Q: What does r²SCAN give for double perovskite lanthanum magnesium titanate?
A: The elastic constant (C46) is -0.1 GPa.

Q: What does r²SCAN give for hafnium aluminum carbide (Hf3Al3C5) (P63/mmc)?
A: The elastic constant (C11) is 457 GPa, the elastic constant (C12) is 121 GPa, the elastic constant (C13) is 94.0 GPa, the elastic constant (C33) is 393 GPa and the elastic constant (C44) is 186 GPa.